* Ir(111), with a quarter layer of O in fcc hollows (2×2), surface Ir atom (bonded to H and 9 Ir, and to C of the adsorbate; 1.1 Å below the adsorbate-free surface's top heavy atom) beside reacted Ta(NMe2)5 (split into C10H28N5Ta (on Ir and O) and 2 × H (on Ir)), coverage 0.98 per nm²: PBEsol ΔSCF on r²SCAN+rVV10 geometries (remark: its lab check passed, but had no case like this; other products may be lower) Ir 4f7/2 core-level binding energy relative to EF (calibrated against one experimental peak) 60.27 eV, Ir 4f7/2 core-level shift with respect to the substrate line -0.54 eV